First-principles data

[r2SCAN+rVV10] yttrium-doped Hf0.5Zr0.5O2, monoclinic P21/c polymorph, 6.25% cation-site substitution, 1.56% of O sites vacant as compensation, zero external stress, random alloy modelled by one Hf15Zr15Y2O63 SQS: effective coordination number (ECN) of Y = 6.8, mean bond length at Y sites = 2.266 Å, effective coordination number (ECN) of Hf = 6.6, mean bond length at Hf sites = 2.123 Å, effective coordination number (ECN) of Zr = 6.6, mean bond length at Zr sites = 2.137 Å
[optB88-vdW on rev-vdW-DF2 geometries] bare Cu2O(111), ordered monolayer of the phosphonic acid C18H39O3P (R-PO(OH)2 → RPO3H* + H*, R = octadecyl, H* on a surface anion) (remark: this kind of calculation missed its lab check; a non-stoichiometric surface may be more stable; at one density or more, not every molecule is bonded to the surface; at one density or more, protons moved, so the layer isn't quite the equation's product; at one density or more, includes a rearrangement of the surface): most favorable packing density by energy per molecule (3.23 or 4.84) = 3.23 molecules/nm²
[rev-vdW-DF2//PBE0-D3(BJ)] gas-phase reaction SiCl3N(C(CH3)(NCH3))(CH3) → CH3NC(CH3)NCH2 + SiHCl3 (remark: the same calculation in ωB97M-V missed its lab check on main-group barriers): activation enthalpy ΔH‡ at 298 K, one step = 219.9 kJ/mol
[r2SCAN ΔSCF] monoclinic HfO2 (P2_1/c, monoclinic), substitutional Cu impurity at the Hf site, charge -3, atom: O with 3 Hf at 2.04 to 2.15 Å, 3.1 Å from the defect (remark: such values missed their lab check): O 1s BE shift referenced to the same crystallographic site in the pristine host = -1.37 eV, O 1s core-level shift with respect to the site-averaged pristine bulk value = -1.13 eV, initial-state O 1s binding-energy shift with respect to the corresponding site in the pristine crystal = -1.32 eV, core-hole screening component of the oxygen 1s XPS chemical shift vs. the same crystallographic site in the defect-free crystal = -0.05 eV
[BEEF-vdW on rev-vdW-DF2 geometries] pristine (0001) facet of Ru, ordered monolayer of the thiol C6H6S (R-SH → RS* + ½ H2, R = phenyl), 1-molecule cell, 3.17 molecules/nm² (remark: this kind of calculation missed its lab check; such changes were mostly too negative): work function shift ΔΦ on coating = -1.54 eV
[PBEsol + non-self-consistent spin-orbit coupling on rescaled r2SCAN geometries] Ag (Fm-3m, cubic), suspended (110)-oriented film, 1.74 nm in thickness,, number of atomic layers: 12, T: 300 K, transport axis: [1-10] (remark: not checked against measurements): ballistic conductance per width G/W at -0.2 eV relative to the Fermi level = 20.5 G₀/nm, ballistic conductance per width G/W at -0.1 eV relative to the Fermi level = 21.0 G₀/nm, ballistic conductance per width G/W at +0.1 eV relative to the Fermi level = 21.5 G₀/nm, ballistic conductance per width G/W at +0.2 eV relative to the Fermi level = 21.2 G₀/nm
[LAK with a full core hole on r2SCAN geometries] amorphous indium gallium zinc oxide with an atomic ratio of In:Ga:Zn = 10:1:1, O atom (neighbours In at 2.11 Å (which has 6 O), In at 2.12 Å (4 O), Zn at 2.13 Å (4 O), In at 2.28 Å (3 O); 3.35 Å from the defect) at an O vacancy (charge 0; the missing O was bonded to 3 In; nearest metals In at 1.3 Å, In at 1.9 Å, In at 2.5 Å, In at 3.6 Å and In at 3.6 Å), broadening width 1 eV, energies corrected to reproduce the experimental peak in ZnO (remark: such values missed their lab check; a learned potential made the glass; includes a lasting rearrangement of the glass): onset energy of the oxygen K-edge NEXAFS spectrum at the 0.25 Mb level = 531.42 eV, O K-edge XAS centroid (528–548 eV) = 538.07 eV, O K-edge XAS peak position (1st of 2 peaks) = 533.1 eV, hν at the 2nd of 2 O K-edge absorption maxima = 538.2 eV
[DFT-r2SCAN] amorphous InGaZnO4 cooled from the melt at 270 K/ps, O atom (bonded to 2 In and 1 Zn at 1.93 to 2.13 Å), melt-quench model no. 6, without defects (remark: such values missed their lab check; a learned potential made the glass): NQCC C_Q for ¹⁷O = 3.71 MHz, EFG asymmetry parameter η = 0.48
[DFT-r2SCAN] polar o-phase of ZrO2 (Pca2₁), fully relaxed cell: one third of the trace of the static dielectric tensor at fixed strain = 25.8, static k value along the long a-axis at fixed strain = 21.9, κ along b (static, fixed strain) = 28.1, ε33^S (static, polar axis c) = 27.6
[DFT-HSE06] Ti on an outer site of S in free-standing monolayer TiS3 (remark: depends on the cell's size; such values missed their lab check): (−/0) level relative to the valence band maximum = 1.12 eV, (−/0) level's depth below the conduction band minimum = -0.03 eV, absolute (0/-1) transition level (vacuum level = 0) = -4.64 eV
[detailed balance with unit sticking on optB88-vdW//rev-vdW-DF2] SiI3N(CH3)2 adsorbed on Mo/Si-terminated tetragonal MoSi2(110) (remark: the same calculation in rev-vdW-DF2 missed its lab check on binding energies): log10 of the desorption rate constant in s⁻¹ at 200 °C = -12.1, log10 of the desorption rate constant in s⁻¹ at 300 °C = -6.9, log10 of the desorption rate constant in s⁻¹ at 400 °C = -3.2
[RPBE//rev-vdW-DF2] Ir(cyclo[CH2CH2CHCHCH2CHCHCH]) adsorbed on Al/Ir-terminated IrAl(110) (remark: the same calculation in rev-vdW-DF2 missed its lab check): formation energy, ΔE_form, using solid Ir, CH4 gas and H2 gas as references = 9.69 eV